Calculated properties

Crystal; System; Method; Remark; ΔE_ads (negative means binding) [eV]
SiH(NMe2)3 adsorbed on hydroxylated wurtzite ZnO(0001), with 5.6 bridging OH per nm²; adsorbed as the whole molecule, 0.92 per square nanometre; rev-vdW-DF2//r2SCAN+rVV10; "not checked against measurements; the slab has an unscreened polarization field; a bond of the surface opens"; -1.29